formula	case	functional	remark	quadrupole coupling eQVzz/h of ²⁷Al [MHz]	field-gradient asymmetry η	net spin on the atom (in its Voronoi cell) [electrons]	net s spin on the atom (in its PAW sphere) [electrons]	net p spin on the atom (in its PAW sphere) [electrons]	net d spin on the atom (in its PAW sphere) [electrons]
AlN	vacancy–Ga complex (V_Al–Ga_Al), charge -1, spin 1, about C1 symmetry, nucleus: Al with 4 N at 1.87 to 1.90 Å, 1.87 Å from the atom with the most spin	HSE06	-	3.82	0.73	0.000	-0.003	-0.005	0.004
corundum (Al2O3)	substitutional Se on the O site (Se_O), charge +1, spin 1/2, about C2 symmetry, nucleus: Al with 6 O at 1.85 to 2.04 Å, 4.74 Å from the atom with the most spin, mean of 2 alike	HSE06	this charge is never the stable one	3.15	0.32	0.005	0.001	0.002	0.001